Computed values

Task: estimate the r²SCAN result for tetragonal Al3 Ga4 La2 Mg1 [P-4m2, No. 115].
Answer: average La Bader charge 1.41 e, average Mg Bader charge 1.49 e, average Ga Bader charge -1.79 e and average Al Bader charge 0.95 e

Q: What does r²SCAN give for tetragonal As1 Ce1 N2 Pa1 [I4mm, No. 107]?
A: The formation enthalpy is -1.76 eV/atom.

Q: What does r²SCAN give for SrPtAs2 [Cmcm]?
A: The Pt–As nearest-neighbor distance is 2.51 Å and the Sr–As nearest-neighbor distance is 3.26 Å.

Task: estimate the r²SCAN result for CoPd9Cu2 [P4/mmm].
Answer: μ_0M 0.29 T and degree of spin polarisation at the Fermi energy -26 %